## HfCuGa in P6̄m2, No. 187
SevenNet-l3i5 (machine-learned potential) results
incompressibility: 131 GPa

## IrNi₃ in Pm3̄m, No. 221
AM05 results
formation energy from the elements: 0.05 eV per atom

## PtPd₂Cu in Cmmm, No. 65
DFT-PBEsol results
DOS near E_F (about ±0.2 eV): 0.995 states/eV per atom
mean Fermi speed: 3.803 10⁵ m/s
G_Hill: 80.08 GPa
Hill Young's modulus E_H: 214.1 GPa
orientationally averaged unscreened plasma frequency: 6.808 eV
direction-averaged ρλ: 5.985 10⁻¹⁶ Ω m²

## TiWSi₂ in Pmn2₁, No. 31
DFT (r2SCAN) results
formation energy from the elements: -0.39 eV per atom

## Al2S2Se in Cc
DFT (r2SCAN) results
calculated density: 2.810 g/cc
b lattice parameter: 6.658 angstrom
lattice parameter c: 7.192 angstrom
lattice parameter β (conventional cell): 121.5 deg

## ordered Hf₀.₅Ti₀.₅Al₃ in P4/mmm, No. 123
DFT (r2SCAN) results
calculated density: 5.002 g/cc
mean nearest-neighbor separation: 2.807 angstrom
lattice constant a: 4.008 angstrom
lattice parameter c: 8.024 angstrom
⟨d_NN⟩ (Hf site, 12-fold coordination): 2.860 angstrom

## NbNi₂Cu in I4/mmm, No. 139
DFT (r2SCAN) results
DOS near E_F (about ±0.2 eV): 0.842 states/eV per atom
mean Fermi speed: 1.857 10⁵ m/s
orientationally averaged unscreened plasma frequency: 2.722 eV
in-plane Drude plasma frequency: 2.905 eV
unscreened plasma frequency along c: 2.311 eV
direction-averaged ρλ: 18.77 10⁻¹⁶ Ω m²

## TiW₆Ga in Amm2, No. 38
PET-OMat-S (machine-learned potential) results
lowest optical phonon frequency at Γ (imaginary shown as negative): 97.13 cm⁻¹

## CaO₂ in Immm, No. 71
MACE-MPA-0 (machine-learned potential) results
volume per atom: 13.1 Å³ per atom

## MoAu₈ in I4/mmm, No. 139
EAM (force field) results
G_Hill: 27.20 GPa
Hill Young's modulus E_H: 77.22 GPa
elastic stiffness c11: 212.6 GPa
elastic stiffness c12: 120.7 GPa
elastic stiffness c13: 149.3 GPa
elastic stiffness c33: 178.1 GPa

## Ta₅VSe₄ in Cmmm, No. 65
DFT (LDA) results
remark: doubtful: it includes the strain energy of another functional's geometry
mixing energy relative to Ta₃Se₂ and V₃Se₂ in the I4/mmm structure: 8.803 meV per atom

## SnPbTi₂O₆ in I4mm, No. 107
DFT (LDA) results
mean clamped-ion dielectric constant: 6.600
directionally averaged long-wavelength refractive index: 2.569